We ran r²SCAN+rVV10 with HSE06 band edges on cubic VIr₃(110) on a rhombohedral SrCN₂(011̄2) substrate (remark: this method failed a lab check: a barrier's change between two metals on one substrate) and found that its barrier height ΦBn is 1.62 eV and its barrier height ΦBp is 2.79 eV.
When Hf5Si3 on Si(110), with segregated W is calculated with r²SCAN with HSE06 band edges (remark: this method failed its lab check), the barrier height ΦBn is 0.38 eV and the barrier height ΦBp is 0.74 eV.
When the TiN(110)–1L InSe interface is calculated with r²SCAN+rVV10 with HSE06 band edges (remark: the sheet didn't stay whole; this method failed a lab check: a barrier's change between two contacts, against spectra), the barrier height ΦBn is 0.629 eV and the barrier height ΦBp is 1.783 eV.
When the Si(111)–YH₂ interface is calculated with r²SCAN with HSE06 band edges (remark: this method failed its lab check), the barrier height ΦBn is 0.23 eV and the barrier height ΦBp is 0.89 eV.
When the c-BN(001)–Nb interface is calculated with r²SCAN with HSE06 band edges (remark: this method failed its lab check), the barrier height ΦBn is 2.90 eV and the barrier height ΦBp is 2.88 eV.
When amorphous Sr0.7Ga0.3O1.15 on Ge is calculated with r²SCAN with hybrid band edges (remark: a learned potential made the glass; this method failed its lab check), the Ec(Sr₀.₇Ga₀.₃O₁.₁₅) - Ec(Ge) is 1.723 eV and the Ev(Ge) - Ev(Sr₀.₇Ga₀.₃O₁.₁₅) is 2.655 eV.
We ran r²SCAN+rVV10 with HSE06 band edges on W(110) (Im3̄m) on a hexagonal SrIn₂P₂(0001) substrate (remark: this method failed a lab check: a barrier's change between two metals on one substrate) and found that its barrier height ΦBn is 0.97 eV and its barrier height ΦBp is 0.03 eV.
When Ti₀.₈Nd₀.₂O₁.₉/GaP is calculated with r²SCAN with hybrid band edges (remark: a learned potential made the glass; this method failed its lab check; 4f levels left out), the Ec(Ti₀.₈Nd₀.₂O₁.₉) - Ec(GaP) is 0.307 eV and the Ev(GaP) - Ev(Ti₀.₈Nd₀.₂O₁.₉) is 2.226 eV.
When hexagonal Pr(0001) on a hexagonal MgMoN₂(0001) substrate is calculated with r²SCAN+rVV10 with HSE06 band edges (remark: this method failed a lab check: a barrier's change between two metals on one substrate; 4f levels left out), the barrier height ΦBn is 1.19 eV and the barrier height ΦBp is 0.09 eV.
We ran r²SCAN with hybrid band edges on Nb₀.₆P₀.₄O₂.₅/GaN (remark: a learned potential made the glass; this method failed a lab check: barrier for electrons) and found that its Ec(Nb₀.₆P₀.₄O₂.₅) - Ec(GaN) is 1.21 eV.
When hexagonal TaB₂(101̄2) on an orthorhombic Y₃TaO₇(110) substrate is calculated with r²SCAN+rVV10 with HSE06 band edges (remark: this method failed a lab check: a barrier's change between two metals on one substrate), the barrier height ΦBn is 1.42 eV and the barrier height ΦBp is 3.64 eV.
We ran r²SCAN with HSE06 band edges on the GaAs(001)–Lu interface (remark: this method failed a lab check: a barrier's change between two contacts on one III–V crystal; this method failed a lab check: a barrier's change between two nitrides or other such compounds on Si or Ge) and found that its barrier height ΦBn is 0.12 eV and its barrier height ΦBp is 1.11 eV.
We ran r²SCAN with HSE06 band edges on the Si(001)–C₄₉-TiSi₂ interface, with Sb segregated at the interface (remark: this method failed its lab check) and found that its barrier height ΦBn is 0.68 eV and its barrier height ΦBp is 0.44 eV.
We ran r²SCAN with HSE06 band edges on the Si(110)–Lu₃Si₅ interface, with Ge segregated at the interface (remark: this method failed its lab check) and found that its barrier height ΦBn is 0.74 eV and its barrier height ΦBp is 0.38 eV.
When VB2 on AlSb(001) is calculated with r²SCAN with HSE06 band edges (remark: this method failed its lab check), the barrier height ΦBn is 0.83 eV and the barrier height ΦBp is 0.74 eV.
We ran r²SCAN+rVV10 with HSE06 band edges on monoclinic HfTe₃(001) on a monoclinic XeF₄(102̄) substrate (remark: this method failed a lab check: a barrier's change between two metals on one substrate) and found that its barrier height ΦBn is 0.26 eV and its barrier height ΦBp is 4.39 eV.